First-principles data

CuMgSi₂O₆ in #14
functional: r²SCAN
heat of formation: -2.57 eV/atom